According to r²SCAN+rVV10, CdGaBr5 (space group C2/c, no. 15) has an electron effective mass m_e* at 3° from the (001) normal of 0.25 m0, an electron effective mass along a direction 3° from [100] of 0.36 m0 and a m_e*[010] of 0.42 m0.
According to r2SCAN meta-GGA, PdCu4Zn (space group C2/m) has an imaginary part of the interband dielectric function at 0.5 eV of 60, an imaginary part of the interband dielectric function at 0.75 eV of 37, an imaginary part of the interband dielectric function at 1 eV of 27, an imaginary part of the interband dielectric function at 1.25 eV of 22, an imaginary part of the interband dielectric function at 1.5 eV of 11 and an imaginary part of the interband dielectric function at 2 eV of 10.
According to r2SCAN meta-GGA, Zr4NbZn3 (space group P4/mmm, no. 123) has an average atomic basin volume of zirconium from Bader analysis of 17.1 Å3, an average atomic basin volume of niobium from Bader analysis of 22.6 Å3 and an average atomic basin volume of zinc from Bader analysis of 20.2 Å3.
At the HSE06 hybrid DFT level, C6H6N4O2 (space group P-1, no. 2) shows a calculated energy gap of 3.9 eV.